ordered Hf₀.₅Zr₀.₅O₂ (Pc), Ga_Hf-N_O complex, polar orthorhombic phase, Hf and Zr in alternate (001) planes, charge +1, at a 3-fold site of O, C1 symmetry, local vibrational mode: the only one, mainly a stretch of O-N | r2SCAN meta-GGA (remark: its lab check passed, but had no case like this) | harmonic wavenumber shift Δν for ¹⁵N-for-¹⁴N substitution at the defect's nitrogen atom -16.6 1/cm | change in harmonic vibrational frequency on ¹⁸O labelling of one ¹⁶O lying 1.39 Å from the N of the defect -27.4 1/cm
reaction TiI4(g) + 1/2 Si2Cl6(g) + 7/2 H2(g) → TiSi(s) + 3 HCl(g) + 4 HI(g) | rev-vdW-DF2 (remark: this method missed its lab check, putting depositions too far uphill) | ΔE_rxn (electronic) 5.10 eV | ΔG at 200 °C with each gas at 1 bar 3.58 eV | ΔG at 300 °C with each gas at 1 bar 3.29 eV | ΔG at 400 °C with each gas at 1 bar 3.01 eV
the gas-phase dissociative electron attachment e⁻ + Y(NH2)(NEtMe)2 → Y(NEtMe)2⁻ + NH2 | B2GP-PLYP-D3(BJ)//ωB97X-D3(BJ) (remark: not checked against measurements) | thermochemical threshold Eth(0 K) 3.49 eV
Si–Ge bond oxidation in SiH₂(GeH₃)-GeH₃ (SiGe model cluster) by aqueous HO₂⁻, stepwise oxidation mechanism, 6 additional explicit waters, etchant concentration 1 mol/L | r²SCAN-D4/SMD//B3LYP-D4 (remark: this method missed its lab check) | ΔG of the reactant complex vs. separated reactants (25 °C) 23.0 kJ mol⁻¹ | Gibbs free energy of the first transition state (Si-O bond formation) relative to the separated reactants at 25 °C 41.0 kJ mol⁻¹ | ΔG(INT) vs. separated reactants (adduct, 25 °C) 23.0 kJ mol⁻¹ | Gibbs energy at 25 °C of the 2nd TS (forming bond Ge–O, breaking bonds Si–Ge and O–O, one hydrogen transfer) minus that of the separated reactants 24.4 kJ mol⁻¹ | Gibbs free energy change from the separated reactants to the product complex at 25 °C -406.2 kJ mol⁻¹